LaPdCd2 [No. 63], r2SCAN-optimized geometry with lattice parameters a < c < b
functional: r²SCAN + spin-orbit coupling + Boltzmann transport with a constant mean free path
remark: not checked against measurements
orbital MR (B ⊥ I, Bλ = 100 T nm, three-axis average): 2.8 %
orbital MR (B ⊥ I, Bλ = 1000 T nm, three-axis average): 78 %
relative resistivity change from orbital motion in a longitudinal magnetic field, averaged over three axes at Bℓ = 100 T nm: 1.1 %
relative resistivity change from orbital motion in a longitudinal magnetic field, averaged over three axes at Bℓ = 1000 T nm: 22 %

HfZrO4 [Pc], Co on Hf's site, net spin 4 μB at charge +1 and 5 μB at charge 0, in a metastable form at charge +1
functional: DD-r²SCAN
remark: the same atoms are lower as another defect; may be a broken-symmetry spin state; the host also self-traps holes; such values missed their lab check
vertical photoionisation energy for hole release from charge state +1: 2.07 eV

amorphous SiO2 with a surface OH density of 4.1 nm⁻², etch step (*O)3SiF + HCOOH(g) → (*O)2SiF(OCHO) + *OH (HCOOH breaking the Si-O back bond), at the silicon atom that originally has one 1.59 Å Si-F bond and 1.60, 1.61 and 1.63 Å Si-O bonds, losing the 1.63 Å bond, 1.45 nm² per cell
functional: transition-state theory on HSE06-D3(BJ)//r²SCAN+rVV10 with a ωB97M-V cluster correction
remark: r2SCAN+rVV10 missed its lab check on barriers; one patch of a glass that a learned potential made; one site of one small amorphous model; the reference surface relaxed to a lower form; the surface is metastable, as it has a lower form
log10 of the rate of passage through the TS in s⁻¹ per free site from the gas-phase reactant at 1 Torr and 250 °C: -4.4
log10 of the rate of passage through the TS in s⁻¹ per free site from the gas-phase reactant at 1 Torr and 600 °C: -2.4
log10 of the rate constant in s⁻¹ for reaction from the adsorbed state at 25 °C: -8.7
log10 of the rate constant in s⁻¹ for reaction from the adsorbed state at 250 °C: 0.0
log10 of the rate constant in s⁻¹ for reaction from the adsorbed state at 600 °C: 4.6

amorphous SiBCN containing 8 atomic percent hydrogen (modeled as Si28B24N54C8H10), reaction Si-N + H2 → Si-H + H-N of one molecule with one Si-N bond, one typical reaction site, bond length 1.74 Å, first shell of the attacked Si: 4 N, of the leaving N: 1 B and 2 Si at 116° and 121° to the bond
functional: rev-vdW-DF2 on r²SCAN+rVV10 geometries
remark: the same calculation in r2SCAN+rVV10 missed its lab check on reaction energies; the glass is a bond-switching model; other bonds change too; this glass's gap and easiest reactions may be those of defects; the attacked bond doesn't fully break
E(product) − E(empty glass) − E(free molecule): 1.42 eV

vacant O site in amorphous InGaZnO4 (270 K/ps quench), averaged over samples
functional: DD-PBE0
remark: a learned potential made the glass; not checked against measurements
long-range migration barrier from the lowest-energy site, charge state +2: 1.49 eV

the aqueous oxidation of the Si-Si bond of SiH2(OH)-Si(GeH3)3 (a cluster model of SiGe) by HO2⁻, 3 further explicit waters, etchant at 1 mol/L, multistep oxidation
functional: B3LYP-D4/C-PCM
remark: this method missed its lab check
Gibbs free energy at 25 °C of the upper point relative to the lower point (points taken from the ωB97M-V barrier): 43.3 kJ mol⁻¹

BPSG (Si28B6P4O75 model, Si:B:P = 14:3:2), one CH4 molecule, bottleneck in one cell, ring of 7 Si + 1 B + 3 P + 11 O, center 2.22 Å from the closest atom of the pristine glass, closest contact d(H–O) = 2.15 Å
functional: r²SCAN+rVV10
remark: the glass is a bond-switching model
jump length across the barrier: 3.9 Å
largest net host-atom displacement for the hop across the barrier: 0.7 Å
single-hop migration barrier from the shallower site (coarser settings): 0.51 eV
migration energy Em for that individual jump from its deeper side, computed with coarser settings: 0.94 eV

monoclinic ZrO2 (P21/c) with Sc on 6.25% of its metal sites, 1.56% of its O sites vacant as charge compensation and an extra 1.56% vacant without it, zero external stress, random alloy modelled by one Zr30Sc2O62 SQS
functional: PBEsol
remark: not checked against measurements
ΔE relative to the polar Pca2_1 phase: -45.3 meV per formula unit

PtAl [No. 198], freestanding 0.69-nm-thick (110)-oriented thin film, 12-atomic-layer slab with two Al-terminated surfaces, each cleaved 0.65 Å above the underlying mixed Al–Pt layer
functional: r2SCAN
remark: this method missed its lab check on elements' work functions
electron work function: 4.67 eV

hydroxylated monoclinic HfO2(-111), with 2.3 terminal OH and 2.3 bridging OH per nm², surface Hf atom (bonded to 6 O, and to I of the adsorbate; 1.9 Å below the adsorbate-free surface's top heavy atom; one of 2 alike) beside the adsorbed product of the step O-H* + HfI4 → O-HfI3* + HI, coverage 0.76 per nm²
functional: r²SCAN ΔSCF on r²SCAN+rVV10 geometries
remark: its lab check passed, but had no case like this; its calibration, in a metal, may not carry over; the product may have lower forms; less sure for a transition metal in a compound
Hf 4f7/2 XPS peak position on a binding-energy scale zeroed at the adsorbate-free surface's vacuum level and calibrated with one measured line: 21.36 eV

a-In-Zn-O (cation ratio In:Zn = 1:2), Zn atom (bonded to 4 O at 1.95 to 2.26 Å), pristine structure from quench run 2
functional: r2SCAN
remark: such values missed their lab check; a learned potential made the glass
⁶⁷Zn C_Q: 30.6 MHz
electric field gradient asymmetry parameter: 0.15

decomposition of chemisorbed or physisorbed N2H4 to surface-bound NH2NH and H on Hf/N-terminated HfN(100)
functional: rev-vdW-DF2
remark: this method missed its lab check; the barrier may be too low, as DFT didn't follow the whole path
energy of the activated complex relative to the reactant in the gas phase: -0.77 eV

bare Pt(111) surface, reaction Hf(NEtMe)4 → Hf(NEtMe)3* + NEtMe* (Hf(NEtMe)4 = tetrakis(ethylmethylamido)hafnium), 1.07 nm² supercell
functional: rev-vdW-DF2//r²SCAN+rVV10
remark: r2SCAN+rVV10 missed its lab check on barriers; crowded by its periodic images; its electronic state is in doubt; the saddle may be that of another motion
activation energy from the adsorbed state: 0.65 eV
ΔETS (vs. separated reactants): -2.76 eV

gas-phase reaction AlH2(SH) → AlH + H2S
functional: CCSD(T)//PBE0-D3(BJ)
remark: not checked against measurements
enthalpy change of the reaction at 298 K: 224.8 kJ mol⁻¹

β-Si3N4(0001) surface with 6.0 NH2 and 6.0 NH groups per nm², C atom (in CH3; bonded to 3 H, and to N of the surface) of reacted CH2 (turned into CH3 (with H from the slab, on N)), adsorbate coverage of 0.67 per nm²
functional: PBEsol ΔSCF on r²SCAN+rVV10 geometries
remark: its lab check passed, but had no case like this; other products may be lower
C 1s XPS peak position on a binding-energy scale zeroed at the adsorbate-free surface's vacuum level and calibrated with one measured line: 289.80 eV

Ru(CH2CHCH2)* + O* → Ru(CH2CHCH)* + OH* on Ru(0001)
functional: rev-vdW-DF2
remark: this method puts whole depositions too far uphill
reaction energy with each species adsorbed separately: 0.48 eV

aqueous acid attack by H3O⁺ on cluster-modeled GaSb (GaCl2(H2O)-SbH2) with hydrolytic Ga-Sb bond rupture, with 3 extra water molecules treated explicitly, 1 mol L⁻¹ etchant, via hydrolysis
functional: PBE0-D3(BJ)/SMD//B3LYP-D4
remark: this method missed its lab check; the metal has fewer neighbors than in many solids, so may react far more easily than its film; the metal may hold too few waters; ωB97M-V's barriers on metals are below measured ones
effective activation Gibbs energy at 25 °C (maximum rise above the lowest preceding minimum, reactants included): 78.0 kJ mol⁻¹
common logarithm of the transition-state theory (TST) rate per bond per second in 1 molar etchant at 25 °C: -0.9

O substituting for Se in free-standing monolayer GaSe
functional: r²SCAN+rVV10
remark: a lower bound, as the guest's own compounds aren't counted; not checked against measurements
E_f (q = 0, Ga-rich, μ_O from O2 gas): -2.65 eV
E_f (q = 0, Se-rich, μ_O from O2 gas): -1.39 eV

amorphous Al2O3 with 7.2 OH groups/nm², O atom (bonded to O and Al of the surface) of reacted atomic O (turned into HO2 (with OH from the slab, on Al)), adsorbate coverage of 0.90 per nm²
functional: HSE06 ΔSCF on r²SCAN+rVV10 geometries
remark: one small patch, and a learned potential made the glass; the surface is metastable, as it has a lower form; other products may be lower; less sure, as electrons probably drifted into a level that the hole pulls down
O 1s XPS peak position on a binding-energy scale zeroed at the adsorbate-free surface's vacuum level and calibrated with one measured line: 537.39 eV
O 1s CLS relative to the substrate component: 1.39 eV

non-crystalline Zr2Al2O7, reaction Al-O + NH3 → Al-NH2 + H-O of one molecule with one Al-O bond, at one 1.85 Å bond chosen for a low-energy saddle point, where the Al under attack has 5 O neighbours and the leaving O has 1 Al and 3 Zr, its other bonds lying at 91°, 101° and 110° to this one
functional: r²SCAN+rVV10
remark: barely checked against measurements; a learned potential made the glass; other bonds change too; probably about 0.2 eV too low, to judge by coupled cluster on molecules; the search is unsure in glasses with a metal; the attacked bond doesn't fully break
reaction barrier measured from the free molecule and the empty glass: 1.04 eV
energy barrier relative to the most stable pre-reaction complex at the bond: 1.36 eV

rutile TiO2 with 2 Ge for Ti in 8 formula units, one quasi-random cell, stress-free, space group Imm2, the ideal rutile cell's axes a ≤ b
functional: LDA
remark: not checked against measurements; functionals disagree on whether it's polar; undoped rutile TiO2 comes out much too soft; includes local shifts around the defects
average Ti polar off-centering along a: 0.000 Å
average b-axis polar displacement of titanium atoms: 0.000 Å
average Ti polar off-centering along c: 0.002 Å
polarization P from ionic displacements and formal charges: 0.1 μC/cm²

monoanion [GeCl5(H2O)]⁻ in water solution, octahedral, S = 0
functional: B3LYP-D4/C-PCM with no outer waters
highest harmonic vibrational frequency: 3773 1/cm

a Ge dangling bond (backed by three Ge) near the interface of GeO2 on Ge(001), 0.9 Å into the Ge from interface 1, total charge 0, reaction: Ge-H + H′2 → Ge-H′ + HH′
functional: r²SCAN+rVV10
remark: one path at one site in one model; not checked against measurements
ΔEIS relative to a lone neutral passivated DB and H2 gas: 0.03 eV
ETS − [E(neutral passivated site) + E(H2, gas)]: 2.90 eV
energy of the final configuration relative to an isolated uncharged passivated centre and one H2 molecule in vacuum: 0.01 eV

monoclinic (P21/c) Hf0.5Zr0.5O2 with Ge on 9.38% of the cation sites, stress-free, one quasi-random Zr15Hf14Ge3O64 cell
functional: PBEsol
remark: not checked against measurements
average high-frequency dielectric constant ε∞: 5.08

an extra Ti atom in amorphous TiSi, relaxed from the largest voids, mean over sites
functional: r2SCAN
remark: this method missed its lab check; a learned potential made the glass; single hops understate the barrier to diffusion
single-hop diffusion barrier, easiest hop: 1.37 eV
E_sol at the saddle point of the easiest hop, referenced to bulk Ti: 1.15 eV

H interstitial near the amorphous Al2O3/amorphous InGaZn4O7 interface, within amorphous InGaZn4O7, 4.4 Å off interface 2, attached to 1 O in charge state q = +1, to 1 In and 1 Zn in charge state q = -1, electron chemical potential at the VBM of a-InGaZn4O7, H2 molecules as reference
functional: r2SCAN
remark: one site in one model; its depth differs with its charge; not checked against measurements
ΔEf, charge state -1: 2.45 eV

alpha-Ti [P63/mmc], Si on Ti's site
functional: RPBE
remark: the same calculation in PBEsol missed its lab check
relaxation volume: -7.4 Å3
slope of the defect formation energy versus biaxial strain in the (001) plane (tensile positive): 60 meV/%
slope of defect formation energy vs. axial tensile strain, uniaxial stress in the [100] direction: 18 meV/%

atomic H adsorbed on Al/Sc-terminated Al3Sc(111) precovered with 6.9 H per nm², 2.03 nm² cell
functional: optB88-vdW//rev-vdW-DF2
remark: the same calculation in rev-vdW-DF2 missed its lab check on clean surfaces; the search may have missed a lower arrangement of the layer; the clean surface's cell may differ in width
adsorption energy penalty vs. the clean surface (positive = weaker binding): 0.26 eV

gaseous SnMe(NMe2)3⁺, doublet, cation of: tris(dimethylamido)(methyl)tin
functional: ωB97X-D3(BJ)
minimum Hirshfeld spin population on a single dimethylamido ligand: 0.00
highest Hirshfeld spin population ρ_spin on a single NMe₂ ligand: 0.95

gas-phase ion-pair formation e⁻ + Cu(acac)(OH2) → Cu(OH2)⁺ + acac⁻ + e⁻, acac: acetylacetonato
functional: PBE0-D3(BJ)//ωB97X-D3(BJ)
remark: not checked against measurements
thermochemical threshold Eth(0 K): 7.41 eV

Cl-terminated Si(111), reaction SiCl2(g) + Cl* → SiCl3* (insertion in a surface bond) at a surface Si atom, 1.15 nm² surface cell
functional: r²SCAN+rVV10
ΔZPE‡ (transition state minus adsorbed state): 0.01 eV
zero-point energy correction to the transition-state energy relative to the separated reactants: 0.02 eV
zero-point vibrational energy (ZPVE) correction to the adsorption energy of the reactant before it reacts: 0.01 eV
zero-point energy correction to the reaction energy from the separated reactants to the product: 0.06 eV

diffusion of the Ni self-interstitial along the (011) twin boundary in MnP-type NiSi
functional: RPBE
remark: not checked against measurements
segregation energy relative to the same defect in bulk NiSi (negative = favourable): -0.19 eV